GGA-PBEsol predicts that Rh<sub>7</sub>Zn (space group Fm-3m) has a formation energy per atom of -0.07 eV per atom.
r2SCAN+D3(BJ) gives C<sub>6</sub>H<sub>20</sub>Cl<sub>2</sub>N<sub>2</sub>O<sub>10</sub> (space group C2/c) (pressure: 6 GPa) a calculated energy gap of 6.74 eV.
r²SCAN predicts that KLiSn4Br10 (space group I422) has a density ρ of 4.388 g/cm^3, an average nearest-neighbor distance of 2.866 Å, a unit-cell edge length a of 8.257 Å, a c-axis length of 14.65 Å and a mean first-shell distance at the Br site of 2.959 Å.
MACE-MPA-0 (machine-learned potential) gives CuAgN<sub>2</sub>C<sub>2</sub>O<sub>2</sub> (space group P-1) (ordered P-1 structure with 0% unlike-atom pairs) (remark: doubtful: it includes the strain energy of another functional's geometry) a formation energy per atom of 0.31 eV per atom.
HISS gives CuAg (space group Pmma) (at the lattice parameters of AgAu) a calculated energy gap of 0.00 eV.
DFT-LDA gives Co<sub>3</sub>Ni (space group R-3m) a formation energy per atom of 0.01 eV per atom.
r²SCAN gives inverse perovskite Sr<sub>3</sub>GeO (space group Pnma) (-2.4% [010] uniaxial strain) a calculated energy gap of 0.56 eV.
DFT-LDA gives C4H4O2 (space group P21) (at 1.5 GPa) (remark: doubtful) a hole eff. mass (directional harmonic avg.) of 2.584 mₑ.
r²SCAN predicts that CaAl<sub>2</sub>S<sub>4</sub> (space group I422) (-1.6% [100] uniaxial strain) has a hole eff. mass (directional harmonic avg.) of 1.138 mₑ, an E<sub>strained</sub> − E<sub>unstrained</sub> of 0.790 meV per atom and a longitudinal stress in uniaxial tension (+) or compression (−) of -0.674 GPa.
GGA-PBEsol predicts that MnPd<sub>4</sub>Au (space group P-1) has a unit-cell edge length a of 3.862 Å, a b-axis length of 4.780 Å, a c-axis length of 5.549 Å, a density ρ of 12.68 g/cm^3 and an average nearest-neighbor distance of 2.719 Å.
r2SCAN+SOC gives NaPrRuH6 (space group F-43m) a maximum atom-resolved spin moment of 1.846 μ_B and a max. abs. orbital moment on a single atom of 0.257 μ_B.
r²SCAN predicts that Sr2SH2 (space group P-3m1) (+2.25% shear strain between [1-100] and [0001]) has an optical absorption threshold at 10 per micron of 3.614 eV, an optical reflectance for 589 nm light of 12.46 %, a n(589 nm) of 2.091, an imaginary part of the refractive index at 589 nm of 0.000, a n(193 nm) of 2.177 and an imaginary part of the refractive index at 193 nm of 1.169.